formula  system  functional  remark  dissociation energy D_0 [eV]
gas-phase dissociation TeH(OtBu)⁺ → Te(OtBu) + H⁺  -  ωB97M-V//ωB97X-D3(BJ)  not checked against measurements; the ion is at best metastable  8.05
gas-phase dissociation AsMe2(NiPr2)⁺ → AsMe(NiPr2) + CH3⁺  -  ωB97M-V//ωB97X-D3(BJ)  not checked against measurements; the ion is at best metastable  5.24
gas-phase dissociation Se(OH)(OtBu)⁻ → Se(OtBu) + OH⁻  -  ωB97M-V//ωB97X-D3(BJ)  not checked against measurements  1.82
the gas-phase dissociation PdCl2(cod)⁺ → PdCl2⁺ + cod  cod: 1,5-cyclooctadiene  ωB97M-V//ωB97X-D3(BJ)  not checked against measurements  4.68